When Nb5W4Co (P4/mmm) is calculated with r²SCAN (remark: not the ground state; doubtful), the unit cell dimension a is 3.210 angstrom, the c-axis length is 15.86 angstrom, the ρ is 12.80 g/cm^3, the average nearest-neighbor distance is 2.759 angstrom, the shortest W–neighbor distance in the first coordination shell is 2.761 angstrom and the longest W–neighbour distance in the first coordination sphere is 3.262 angstrom.
When Mn2CoZn (F-43m) is calculated with r²SCAN (remark: not the ground state), the unit cell dimension a is 5.912 angstrom, the ρ is 7.528 g/cm^3 and the average nearest-neighbor distance is 2.560 angstrom.
When Ca3HfSnO7 (I4mm) is calculated with r²SCAN, the unit cell dimension a is 4.047 angstrom, the c-axis length is 19.97 angstrom, the ρ is 5.376 g/cm^3 and the average nearest-neighbor distance is 2.115 angstrom.
When Rh (R-3m) (under 3 GPa pressure) is calculated with r²SCAN, the unit cell dimension a is 2.684 angstrom, the c-axis length is 19.70 angstrom, the ρ is 12.51 g/cm^3, the average nearest-neighbor distance is 2.672 angstrom, the shortest Rh–neighbor distance in the first coordination shell is 2.672 angstrom and the longest Rh–neighbour distance in the first coordination sphere is 2.701 angstrom. As measured, Rh (ccp, Fm-3m) at ambient pressure has a density of 12.41 g/cm³ (293 K).
When W3Si2 (P4/mbm) (under biaxial strain of -1% in the (001) plane) is calculated with r²SCAN, the unit cell dimension a is 6.498 angstrom, the c-axis length is 3.354 angstrom, the ρ is 14.25 g/cm^3, the average nearest-neighbor distance is 2.494 angstrom, the shortest W–neighbor distance in the first coordination shell is 2.525 angstrom and the longest W–neighbour distance in the first coordination sphere is 2.551 angstrom.
When Co4NiCu5 (Cm) (under biaxial strain of +1.2% in the (100) plane) is calculated with PBEsol, the unit cell dimension a is 9.059 angstrom, the lattice constant b is 2.480 angstrom, the c-axis length is 9.812 angstrom, the ρ is 9.229 g/cm^3, the average nearest-neighbor distance is 2.419 angstrom and the shortest Ni–neighbor distance in the first coordination shell is 2.431 angstrom.
When MoIr2Co (Ama2) (+3% uniaxial strain along [100]) is calculated with r²SCAN, the unit cell dimension a is 4.463 angstrom, the lattice constant b is 9.370 angstrom, the c-axis length is 5.334 angstrom, the ρ is 16.06 g/cm^3, the average nearest-neighbor distance is 2.625 angstrom and the shortest Mo–neighbor distance in the first coordination shell is 2.595 angstrom.
When Pd4Cu3Ge (I4/mmm) (+2.4% biaxial strain in the (001) plane) is calculated with r²SCAN, the unit cell dimension a is 4.427 angstrom, the c-axis length is 11.26 angstrom, the ρ is 10.37 g/cm^3, the average nearest-neighbor distance is 2.612 angstrom, the shortest Ge–neighbor distance in the first coordination shell is 2.617 angstrom and the longest Ge–neighbour distance in the first coordination sphere is 3.130 angstrom.